ZnNi<sub>2</sub>Fe (space group Pmmm), (1 1 0) slab, d<sub>slab</sub> = 6.1 Å by DFT-PBEsol -> magnetization M 0.92 μB/atom